Simulation summary

crystal & symmetry & measured & method & remark & longitudinal-optical (LO) phonon frequency at the Brillouin zone center [cm-1] \\
\hline
huebnerite manganese(II) tungstate & - & - & revPBE+D3 & D3 may have made this false; the highest of several in any direction & 800 \\
Nd2Zr2O7 (neodymium zirconium oxide) & Fd-3m & - & revPBE & the highest of several & 629 \\
zircon-type scandium orthophosphate & - & - & DFT (LDA) & the highest of several in any direction & 1204 \\
chalcopyrite ZGP & - & - & B3LYP & the highest of several in any direction & 389 \\
NdGaO3 & Pnma & - & revPBE+D3 & the highest of several in any direction & 622 \\
schafarzikite (FeSb2O4) & - & - & r2SCAN+U & the highest of several in any direction; with HSE06's ε∞ & 713 \\
scheelite-type CaMoO4 & I41/a & - & DFT (LDA) & the highest of several in any direction & 915 \\
Ba2CuTeO6 & C2/m & - & r2SCAN+U & the highest of several in any direction; with HSE06's ε∞ & 736 \\
Ca12Al14O33 (dodecacalcium hepta-aluminate) & I-4 & - & revPBE & the highest of several in any direction & 877 \\
ZnCr2O4 & Fd-3m & - & DFT-PBE & the highest of several & 643 \\
Cr2O3 & R-3c & - & PBE+U & the highest of several in any direction & 688 \\
orthorhombic potassium tetrathioantimonate & - & - & r2SCANh & the highest of several in any direction & 397 \\
tetragonal bismuthyl chloride & - & - & r2SCAN+rVV10 & the highest of several in any direction & 543 \\
Ag2WO4 (silver tungsten oxide) & Pnn2 & - & RPBE & the highest of several in any direction & 856 \\
Ruddlesden-Popper distrontium titanate & - & - & HSE06+D3 & the highest of several in any direction & 768 \\
spinel zinc manganese oxide & - & - & B3LYP & the highest of several in any direction & 722 \\
rock-salt cadmium(II) oxide & - & zone-centre LO phonon = 65.5 meV & revPBE & the same as its TO mode, since it is a metal in this method & 213 \\
orthorhombic molybdic oxide & - & - & DFT-PBEsol & the highest of several in any direction & 1039 \\
NaCl-type lanthanum monosulphide & - & - & HSE06+D3 & the same as its TO mode, since it is a metal in this method & 286 \\
Li3NiCoMnO6 & C2 & - & revPBE & the highest of several in any direction & 602 \\
tausonite (strontium titanium oxide) & - & - & BLYP & the highest of several & 709 \\
Bi2Mo2O9 & P21/c & - & DFT-r2SCAN & the highest of several in any direction & 925 \\
tetragonal BiOI & P4/nmm & - & r2SCAN+rVV10 & the highest of several in any direction & 497 \\
1T-zirconium(IV) sulfide & - & - & RPBE & it relaxed far from the starting structure; the highest of several in any direction & 327 \\
xenotime erbium orthophosphate & - & - & r2SCAN+rVV10 & the highest of several in any direction & 1197 \\
YAG (yttrium aluminum garnet) & Ia-3d & - & B3LYP & the highest of several & 845 \\
spinel zinc thiochromite & - & - & revPBE & the highest of several & 363 \\
ZrSnS3 & Pnma & - & BLYP & it relaxed far from the starting structure; the highest of several in any direction & 309 \\
TbMnO3 & Pnma & - & RPBE & the highest of several in any direction & 638 \\
K4Nb6O17 (tetrapotassium hexaniobate) & Pna2_1 & - & DFT-PBEsol & the highest of several in any direction & 922 \\
BaMnO3 (barium manganese trioxide) & P6_3mc & - & RPBE & the highest of several in any direction & 634 \\
cubic BZO & - & - & DFT-PBEsol & the highest of several & 691 \\